First-principles data

DFT (PBEsol) predicts that CoAsO₄ in I4₁md has a calculated density of 6.12 g/cm3. r²SCAN+rVV10 gives Li₂TlB₂ in R-3m a cell volume per atom of 13.7 Å³/atom. PBEsol, quasi-harmonic to first order gives Ho2MgZrAs4 in P4/mmm an average linear thermal expansion coefficient at 300 K (PBEsol) of 11.3 ppm/°C, an average linear thermal expansion coefficient from 300 to 1000 K calculated with PBEsol of 11.7 ppm/°C, a PBEsol Grüneisen parameter γ at 300 K of 1.61 and a PBEsol thermal pressure coefficient at 300 K of 2.95 MPa/K. DFT-LDA gives KSrTa2O6 in P4/mmm a TDDFT reflectance at 58.4 nm of 5.8 %, a TDDFT reflectance at 30.4 nm of 2.38 %, a TD-DFT optical penetration depth δp at λ = 58.4 nm of 9.1 nm and a TD-DFT optical penetration depth δp at λ = 30.4 nm of 9.3 nm.